Simulation summary

1. Zr2Ti2IrCu (P4/mmm), 1 + 1 superlattice: MACE-MPA-0 (machine-learned potential) volume 17.3 A^3/atom